First-principles data

Formula, Symmetry, Case, Method, Result
BaLaSn, "I4/mmm, tetragonal", compare: mixture, BEEF-vdW, formation energy calculated with the BEEF-vdW functional -0.592 eV per atom; BEEF-vdW ensemble standard deviation of the formation energy 0.095 eV per atom; spread in the energy relative to the mixture of competing phases 23 meV per atom; proportion of ensemble members predicting it to be more stable than the competing-phase mixture 10 %
Ti6Fe7Al16, "Fm-3m, cubic", compare: elements, BEEF-vdW, formation energy calculated with the BEEF-vdW functional -0.356 eV per atom; BEEF-vdW ensemble standard deviation of the formation energy 0.030 eV per atom
AgHg2AlS4, "I-42m, tetragonal", compare: mixture, BEEF-vdW, formation energy calculated with the BEEF-vdW functional -0.393 eV per atom; BEEF-vdW ensemble standard deviation of the formation energy 0.142 eV per atom; spread in the energy relative to the mixture of competing phases 28 meV per atom; proportion of ensemble members predicting it to be more stable than the competing-phase mixture 16 %